We ran optB88-vdW//r2SCAN+rVV10 on the reaction CCTBA → Co2(CO)5(C6H10)* + CO* (CCTBA = dicobalt hexacarbonyl tert-butylacetylene) at a full inhibitor layer of aniline (bound by aniline → C6H6N* + ½ H2; 4.5 per nm²) on pristine (100) surface of TiN (cell footprint 1.78 nm²) (remark: not checked against measurements; from a constrained structure, not a true saddle) and found that its transition-state energy referenced to the reactants at infinite separation is 4.37 eV, its ΔE‡ (from the adsorbed state) is 5.18 eV and its inhibitor-induced shift in transition-state energy (inhibited minus uninhibited surface, each at its best site) is 6.12 eV. When tetrakis(dimethylamido)hafnium adsorbed on a full inhibitor layer of p-toluidine (bound by toluidine + OH* → C7H8N* + H2O; 4.2 per nm²) on amorphous HfO$_2$ film surface with an areal OH density of 6.7/nm² (cell footprint 1.19 nm²) is calculated with r2SCAN+rVV10 (remark: not checked against measurements; one patch of a glass that a learned potential made), the molecular adsorption energy (negative if bound) is -0.67 eV. When dimethylbis(methylcyclopentadienyl)hafnium adsorbed on a full inhibitor layer of (dimethylamino)trimethylsilane (bound by SiMe3(NMe2) → SiC5H14N* + ½ H2; 2.0 per nm²), less one molecule per cell, on bare tungsten(110) (cell footprint 1.48 nm²) is calculated with r2SCAN+rVV10, the shortest distance from the molecule's Hf to the surface's W is 2.87 Å, the shortest distance from the molecule's C to the surface's W is 2.20 Å, the Hf height of the precursor above the pristine layer's top heavy atom is -2.3 Å and the q$_{Bader}$ of the adsorbed molecule is -1.34 e. We ran transition-state theory on HSE06-D3(BJ)//r2SCAN+rVV10 on the reaction O-H* + AlHMe2 → O-AlHMe* + CH4 (AlHMe2 = hydridodimethylaluminium) at a full inhibitor layer of (dimethylamino)trimethylsilane (bound by SiMe3(NMe2) + H* → SiC3H9* + C2H7N; 2.8 per nm²) on amorphous SiO$_2$ film surface with an areal OH density of 4.1/nm² (cell footprint 1.45 nm², gas pressure set to 10 Pa) (remark: not checked against measurements; one patch of a glass that a learned potential made; the slab has a lower form; with estimated vibrations) and found that its log10(r$_{net}$ / s⁻¹) per site at 150 °C, competing reactions neglected is -4.6, its log10(r$_{net}$ / s⁻¹) per site at 250 °C, competing reactions neglected is -4.1 and its log10(r$_{net}$ / s⁻¹) per site at 350 °C, competing reactions neglected is -3.8. When the reaction Ru(EtCp)2 → C14H17Ru* + H* (by C-H scission; Ru(EtCp)2 = bis(ethylcyclopentadienyl)ruthenium) at a full inhibitor layer of butanethiol (bound by BuSH → C4H9S* + ½ H2; 5.9 per nm²), less one molecule per cell, on bare Cu(100) (1.01 nm² cell, gas at 10 Pa) is calculated with transition-state theory on rev-vdW-DF2//r2SCAN+rVV10 (remark: not checked against measurements; a higher saddle may lie on the way; a surface atom is drawn up, over an unknown barrier; the reference layer relaxed to a lower form; with estimated vibrations), the common logarithm of the rate coefficient for the reverse process (per second) at 250 °C is 4.7. When the reaction [C6H5FN]* + Ru(tmm)(CO)3 → [C6H5FN]Ru(tmm)(CO)2* + CO (Ru(tmm)(CO)3 = tricarbonyl(trimethylenemethane)ruthenium) at a full inhibitor layer of FC6H4NH2 (bound by FC6H4NH2 → C6H5NF* + ½ H2; 2.5 per nm²) on bare ruthenium(0001) (cell footprint 1.57 nm², gas pressure set to 10 Pa) is calculated with transition-state theory on r2SCAN+rVV10 (remark: not checked against measurements; an unconfirmed saddle; with estimated vibrations), the log10 of the attempt frequency for reaction from the adsorbed state in s⁻¹ at 250 °C is 12.5 and the decadic logarithm of the rate coefficient in s⁻¹ for reaction out of the adsorbed state at 250 °C is -2.1. When bis(ethylbenzene)molybdenum adsorbed on OH-functionalized 4H-SiC(0001) with one group on each top-layer Si atom (cell footprint 0.98 nm², gas pressure set to 10 Pa) is calculated with transition-state theory on r2SCAN+rVV10 (remark: not checked against measurements; an electron probably moves on adsorption; on the hexagonally stacked one of this polytype's two terraces), the log10 of the fractional coverage of physisorbed or chemisorbed intact molecules in equilibrium with the gas at 250 °C, not counting reactions is -6.3. We ran transition-state theory on rev-vdW-DF2//r2SCAN+rVV10 on the reaction C9H13O3Si* + H2 → SiPh(OMe)3 + H* at a full inhibitor layer of trimethoxy(phenyl)silane (bound by SiPh(OMe)3 → SiC9H13O3* + ½ H2; 1.3 per nm²) on bare Mo(110) (1.54 nm² cell, gas at 10 Pa) (remark: r2SCAN+rVV10 missed its lab check on layers' densities and losses) and found that its Arrhenius activation energy for product desorption into the gas phase at 250 °C is 3.73 eV and its log10[k$_{des}$(product) (s⁻¹)] at 250 °C is -13.6.